Calculated properties

With WC, we obtain for orthorhombic manganese boride (MnB4) (Immm) a DOS near EF (about ±0.2 eV) of 0.151 states/eV per atom, a spin polarization near EF of -15.71 % and a largest local magnetic moment (spin contribution) of 0.564 μ_B.
With DFT (r2SCAN), we obtain for trigonal HgGe3C2 (P3m1) (in the unit cell of PbGe3C2) (remark: doubtful) a DOS near EF (about ±0.2 eV) of 0.362 states/eV per atom.